Q: What does r²SCAN0 give for Mg2GeO4 in Cmc21?
A: The electronic part of the relative permittivity (εel) is 3.15, the lowest zone-center optical phonon frequency is 73 cm-1 and the highest zone-centre phonon wavenumber with the longitudinal-optical (LO) correction is 821 cm-1.

Q: What does r²SCANh give for CaTeO4 in Pbcn, orthorhombic?
A: The electronic part of the relative permittivity (εel) is 3.13, the lowest zone-center optical phonon frequency is 62 cm-1 and the highest zone-centre phonon wavenumber with the longitudinal-optical (LO) correction is 823 cm-1.

Task: estimate the DFT-HSE06 result for ScBiO4 in P2/c, monoclinic.
Answer: electronic part of the relative permittivity (εel) 4.70, lowest zone-center optical phonon frequency 120 cm-1 and highest zone-centre phonon wavenumber with the longitudinal-optical (LO) correction 722 cm-1

Q: What does PBE0 give for HfMgO3 in R-3, rhombohedral?
A: The electronic part of the relative permittivity (εel) is 3.55, the lowest zone-center optical phonon frequency is 132 cm-1 and the highest zone-centre phonon wavenumber with the longitudinal-optical (LO) correction is 723 cm-1.